First-principles data

Task: estimate the PET-OMat-S (machine-learned potential) result for Mg3Y2Cu2 (Cmmm).
Answer: bulk modulus 49 GPa

Q: What does PBEsol give for Re3CdGe2 (P6/mmm)?
A: The bulk modulus is 198 GPa.